Calculations on the band of the rock of CH3 bonded to Si (mixed with the antisymmetric Si-N stretch of N bonded to three Si; skeletal bend at Si bonded to three C and N; the 2nd highest in wavenumber of 4 such; one mode per cell) at the reacting site after the step N-H* + SiMe3(NMe2) → N-SiMe3* + HNMe2 on amorphous Si3N4 with surface NH2 (4.3 nm⁻²) and NH (4.3 nm⁻²) (1.2 nm² per periodic cell) with GGA-PBEsol (remark: not checked against measurements; one small patch, and a learned potential made the glass; the product may have lower forms) yield an I_IR per cell (E ⊥ surface) of 0.1 km/mol.
With r2SCAN+rVV10, we obtain for the band of the Si-N stretch of NH2 bonded to Si (3 modes per cell) at the reacting site after the step N-H* + MoO2Cl2 → N-MoO2Cl* + HCl on Si(100)-(2×1) with coadsorbed NH2 and H (one pair per dimer, all NH2 along one edge of the dimer row) (1.2 nm² per periodic cell) (remark: not checked against measurements; the product may have lower forms) an I_IR per cell (E ⊥ surface) of 7.3 km/mol.
With r2SCAN+rVV10, we obtain for the band of the antisymmetric C-H stretch of CH3 bonded to C (3 modes per cell) at the reacting site after the step AlMe2(OiPr) → AlMe(OiPr)* + Me* on clean Ru(0001) (1.0 nm² per periodic cell) (remark: not checked against measurements; the product may have lower forms) an I_IR per cell (E ⊥ surface) of 2.4 km/mol.
Calculations on the band of the bend of SiH bonded to two Ge and Si (mixed with the twist of SiH2 bonded to C and Si; 3 modes per cell) at the reacting site after the step SiH3CH3(g) → SiH2CH3* + H* (at the two atoms of one dimer (bare Si and bare Si)) on adsorbate-free Si0.5Ge0.5(001)-2×1 (2.5 nm² per periodic cell) with rev-vdW-DF2 (remark: not checked against measurements; the product may have lower forms) yield an I_IR per cell (E ⊥ surface) of 0.3 km/mol.
With GGA-PBEsol, we obtain for the band of the symmetric Mo-Cl stretch of Cl bonded to three Mo (mixed with the symmetric W-Cl stretch of Cl bonded to Mo and W; one mode per cell) at the reacting site after the step WCl5 → WCl4* + Cl* on clean Mo(110) (1.1 nm² per periodic cell) (remark: not checked against measurements; the product may have lower forms) an I_IR per cell (E ⊥ surface) of 1.8 km/mol.
With GGA-PBEsol, we obtain for the band of the Si-O stretch of O bonded to Hf and Si (mixed with the bend of OH bonded to Hf and Si; one mode per cell) at the reacting site after the step O-HfCl3* + Me2NNH2 → O-HfCl2(NHNMe2)* + HCl (earlier: HfCl4 binds at O-H and loses Cl as HCl) on α-cristobalite SiO2(101) with 4.9 single silanols per nm² (1.6 nm² cell) (remark: not checked against measurements; the product may have lower forms) an I_IR per cell (E ⊥ surface) of 260 km/mol.
Calculations on the band of the umbrella of CH3 bonded to Al (the lower in wavenumber of 2 such; one mode per cell) at the reacting site before the step AlMe2* → AlMe* + Me* (earlier: AlMe3 monomer dissociates at its bond to Me) on bare amorphous InGaZnO4 (1.2 nm² cell) with r2SCAN+rVV10 (remark: not checked against measurements; one small patch, and a learned potential made the glass) yield an I_IR per cell (E ⊥ surface) of 0.3 km/mol.
With rev-vdW-DF2, we obtain for the band of the bend of OH bonded to three Rh (mixed with the antisymmetric Rh-O stretch of OH bonded to three Rh; 2 modes per cell) at the reacting site after the step H2O → OH* + H* (H2O dissociates at a bond to H) on clean Rh(111) (1.0 nm² per periodic cell) (remark: not checked against measurements; the product may have lower forms) an I_IR per cell (E ⊥ surface) of 0.0 km/mol.